DFT results

Y5HfP6 in C2/m, (010) surface, 5.9 Å film; r2SCAN; mean NN distance: 2.717 Å; film thickness t from the outermost nuclear positions: 3.897 Å; minimum interatomic distance: 2.700 Å
Ca2HgBr6 in C2/m, sheet, 3 layers; HSE12s+SOC; CBM depth below vacuum: 4.70 eV
rhombohedral ordered K0.8Na0.2At in #166, (11-20) surface, 7.5 Å film; r2SCAN; calculated minimum direct energy gap: 3.240 eV
tetragonal ordered Mg0.25Cd0.5Hg0.25Te in #82; PBEsol; volume per atom: 34.1 Å³ per atom